Simulation summary

Ga-site vacancy close to the interface of SiO₂ on the polar GaN faces, 0.6 Å into the GaN from interface 1, the Ga face, (0001), of GaN against SiO2, at a site bonded to 3 N + 1 O / HSE (remark: one site in one model; a metastable level; a nearby site is lower; a lower state of another sort isn't counted; includes a wider rearrangement of the stack; this method missed its lab check) / transition level above valence band of GaN (-1/-2) 2.04 eV / transition level below conduction band of GaN (-1/-2) 1.17 eV / transition level above valence band of amorphous SiO2 (-1/-2) 3.07 eV / transition level below conduction band of amorphous SiO2 (-1/-2) 4.40 eV
Ga dangling bond with three N back-bonds plus an added S atom near the interface between Si₃N₄ and the polar faces of GaN, 0.6 Å into the GaN from interface 1, the Ga face, (0001), of GaN against Si3N4 / HSE (remark: one site in one model; the glass itself may hold the carrier; a lower structure may be missing; the passivant also bonds to other atoms; its rebonding leaves an atom further out short of a bond; this method missed its lab check) / transition level above valence band of GaN (+3/+2) 0.33 eV / transition level above valence band of GaN (+2/+1) 0.71 eV
interface-adjacent H interstitial in the HfO₂/GaN(0001) heterostructure, 0.1 Å into the GaN from interface 2, the N face, (000-1), of GaN against HfO2, bonded to 1 N at charge +1, bonded to 2 Hf at charge -1 / HISS (remark: one site in one model; one charge is only metastable; the H stays a proton, with its electrons on the stack's own atoms; the same calculation in HSE06 missed its lab check) / transition level above valence band of GaN (+1/0) 4.34 eV
missing nitrogen atom with 2 added hydrogen atoms near the GaN(0001)/Al₂O₃ interface, 6.2 Å into the GaN from interface 2, the N face, (000-1), of GaN against Al2O3 / r²SCAN (remark: one site in one model; a metastable level in HSE06; the passivant doesn't stay bonded at the defect; the same calculation in HSE06 missed its lab check) / transition level above valence band of GaN (+3/+2) 1.04 eV
Ga DB (N_3 back-bonds) with added O near the Al₂SiO₅/GaN(0001) interface, 0.8 Å into the GaN from interface 1, the Ga face, (0001), of GaN against Al2SiO5 / TASK (remark: one site in one model; one charge is only metastable; a lower structure may be missing; the passivant also bonds to other atoms; includes a wider rearrangement of the stack; the same calculation in HSE06 missed its lab check) / transition level above valence band of GaN (+1/0) -0.81 eV / transition level above valence band of GaN (0/-1) -0.07 eV